{"formula": "Ag16HfSn7Te16Se8", "sg": "Pm", "xc": "r2SCAN+rVV10", "enthalpy of formation [eV per atom]": -0.19}
{"formula": "cubic Pd7Cu", "sg": "Fm-3m", "xc": "DFT-r2SCAN", "enthalpy of formation [eV per atom]": -0.03}
{"formula": "cubic Th4GeAs3", "sg": "Pm-3m", "xc": "r2SCAN+rVV10", "enthalpy of formation [eV per atom]": -1.45}
{"formula": "orthorhombic CaZrO3 (calcium zirconium oxide)", "sg": "Cmcm", "expt.": "CaZrO3 (Pnma): formation enthalpy = -1765.2 kJ/mol (298 K)", "xc": "DFT-r2SCAN", "enthalpy of formation [eV per atom]": -3.56}
{"formula": "tetragonal Ag2MgGeSe4", "sg": "I-4", "xc": "DFT-r2SCAN", "enthalpy of formation [eV per atom]": -0.55}
{"formula": "hexagonal ScAgIn", "sg": "P-62m", "xc": "DFT-r2SCAN", "enthalpy of formation [eV per atom]": -0.33}
{"formula": "CuMnTe4", "sg": "P21/c", "xc": "r2SCAN+rVV10", "enthalpy of formation [eV per atom]": -0.21}
{"formula": "rhombohedral Zr2FeNiSb2", "sg": "R3m", "xc": "DFT-r2SCAN", "enthalpy of formation [eV per atom]": -0.68}
{"formula": "hexagonal Zr3Cu3Sn3H2", "sg": "P-62m", "xc": "DFT-r2SCAN", "enthalpy of formation [eV per atom]": -0.35}
{"formula": "hexagonal SrP", "sg": "P-62m", "xc": "DFT-r2SCAN", "enthalpy of formation [eV per atom]": -1.25}
{"formula": "orthorhombic CdAsP", "sg": "I2_12_12_1", "xc": "DFT-r2SCAN", "enthalpy of formation [eV per atom]": -0.15}
{"formula": "orthorhombic Ca2RuO4 (dicalcium ruthenate)", "sg": "Pbca", "xc": "r2SCAN+rVV10", "enthalpy of formation [eV per atom]": -2.43}
{"formula": "orthorhombic Zr6ON2", "sg": "Pnnm", "xc": "r2SCAN+rVV10", "enthalpy of formation [eV per atom]": -1.60}
{"formula": "Hg3CdSe4", "sg": "Pmn21", "xc": "r2SCAN+rVV10", "enthalpy of formation [eV per atom]": -0.35}
{"formula": "orthorhombic Ni5MnO4(BO3)2", "sg": "Pmc2_1", "xc": "r2SCAN+U", "enthalpy of formation [eV per atom]": -1.76}
{"formula": "orthorhombic Ti2Pd2Pt", "sg": "Cmcm", "xc": "r2SCAN+rVV10", "enthalpy of formation [eV per atom]": -0.79}
{"formula": "Ca4CrN4", "sg": "Pnma", "xc": "DFT-r2SCAN", "enthalpy of formation [eV per atom]": -1.05}
{"formula": "tetragonal Ta2Cu", "sg": "I4/mcm", "xc": "DFT-PBEsol", "enthalpy of formation [eV per atom]": 0.03}
{"formula": "La2Ir3Al", "sg": "R-3m", "xc": "DFT-r2SCAN", "enthalpy of formation [eV per atom]": -0.87}
{"formula": "tetragonal CaPdHg5", "sg": "P4/mmm", "xc": "DFT-r2SCAN", "enthalpy of formation [eV per atom]": -0.33}
{"formula": "tetragonal NdFe4B4", "sg": "P4_2/n", "xc": "DFT-r2SCAN", "enthalpy of formation [eV per atom]": -0.30}
{"formula": "tetragonal Tl2PbBi", "sg": "P4/mmm", "xc": "DFT-r2SCAN", "enthalpy of formation [eV per atom]": 0.02}
{"formula": "TaNbS4", "sg": "Pm", "xc": "r2SCAN+D4", "enthalpy of formation [eV per atom]": -1.23}
{"formula": "orthorhombic BaTa6O16", "sg": "Amm2", "xc": "DFT-HSE06", "enthalpy of formation [eV per atom]": -3.00}
{"formula": "triclinic Li2Mn2(PO4)3", "sg": "P-1", "xc": "r2SCAN+U", "enthalpy of formation [eV per atom]": -2.36}
{"formula": "Na6Cd7S10", "sg": "Cm", "xc": "r2SCAN+rVV10", "enthalpy of formation [eV per atom]": -0.99}
{"formula": "monoclinic Nd2W3O12 (neodymium tungstate)", "sg": "C2/c", "expt.": "formation enthalpy = -4580.6 kJ/mol", "xc": "DFT-HSE06", "enthalpy of formation [eV per atom]": -2.66}
{"formula": "LaNi2Zn3", "sg": "P6/mmm", "xc": "DFT-r2SCAN", "enthalpy of formation [eV per atom]": -0.35}
{"formula": "tetragonal Sr8BeMn3Ge8O4S24", "sg": "I-4", "xc": "DFT-r2SCAN", "enthalpy of formation [eV per atom]": -1.47}
{"formula": "tetragonal Pd4Cu5Al", "sg": "P4/mmm", "xc": "DFT-r2SCAN", "enthalpy of formation [eV per atom]": -0.31}
{"formula": "tetragonal AgAlSiTe4", "sg": "I-4", "xc": "r2SCAN+rVV10", "enthalpy of formation [eV per atom]": -0.27}
{"formula": "triclinic CaAsP2", "sg": "P-1", "xc": "DFT-r2SCAN", "enthalpy of formation [eV per atom]": -0.72}